First-principles data

half-Heusler LiGaSi by r2SCAN meta-GGA (remark: signs depend on the cell's orientation) => ionic Pockels coefficient r41 0.49 pm/V
YCuSnSe$_{3}$ in P2$_{1}$/m, #11 by r2SCAN meta-GGA => average on-site force constant of Y 110 N/m, average on-site force constant of Cu 52 N/m, average on-site force constant of Sn 59 N/m, average on-site force constant of Se 94 N/m
MgIn$_{2}$HfO$_{6}$ in R3, #146 by r2SCAN meta-GGA => Raman shift Δν̃ of the most intense peak 459 cm^-1, area percentage of the strongest Raman peak 14, Raman scattering efficiency of the most intense mode 37 ×10⁻⁹ per cm per sr, spectrally integrated Raman efficiency (all bands) 260 ×10⁻⁹ per cm per sr, mean optical dielectric constant 4.06
Zn3(AsO4)2·4H2O in P-1, at 300 K by r2SCAN meta-GGA => a-axis lattice thermal conductivity of a single 100 nm grain 2.0 W/(m·K), phonon thermal conductivity in the b direction inside one 100 nm grain 2.9 W/(m·K), phonon thermal conductivity in the c direction inside one 100 nm grain 2.4 W/(m·K)